{"compound": "HgCd2Sn2Te5", "space_group": "Imm2", "method": "LDA", "remark": "doubtful", "density of states within about 0.2 eV of the Fermi level [states/eV per atom]": 0.271}
{"compound": "NiGe2", "space_group": "Fm-3m", "system": "using the NiSi2 cell parameters", "method": "WC", "density of states within about 0.2 eV of the Fermi level [states/eV per atom]": 0.310, "mean Fermi velocity [10⁵ m/s]": 8.062, "largest spin moment on one atom [μB]": 0.000}
{"compound": "WP", "space_group": "P63/mmc", "system": "wurtzite-type initial configuration", "method": "rSCAN", "density of states within about 0.2 eV of the Fermi level [states/eV per atom]": 0.901, "mean Fermi velocity [10⁵ m/s]": 4.351}
{"compound": "Ti2PdAg", "space_group": "Fm-3m", "method": "LDA", "density of states within about 0.2 eV of the Fermi level [states/eV per atom]": 1.682, "mean Fermi velocity [10⁵ m/s]": 2.261, "largest spin moment on one atom [μB]": 0.000}
{"compound": "PbZn2SeTe2", "space_group": "P3m1", "method": "LDA", "density of states within about 0.2 eV of the Fermi level [states/eV per atom]": 0.185}
{"compound": "Ti2ZnGe", "space_group": "P4/mmm", "method": "LDA", "density of states within about 0.2 eV of the Fermi level [states/eV per atom]": 0.691, "mean Fermi velocity [10⁵ m/s]": 3.730}
{"compound": "Mg6CdZn", "space_group": "I4/mmm", "method": "BLYP", "density of states within about 0.2 eV of the Fermi level [states/eV per atom]": 0.404}
{"compound": "ZrAuGa", "space_group": "P63/mmc", "method": "rSCAN", "density of states within about 0.2 eV of the Fermi level [states/eV per atom]": 0.734, "energy relative to the F-43m structure [meV/atom]": 6.85}